Crystal	Space group	Theory	Formation energy per atom [eV atom⁻¹]
ZrP<sub>2</sub>O<sub>6</sub>F<sub>2</sub>	P-3m1	vdW-DF-cx	-2.67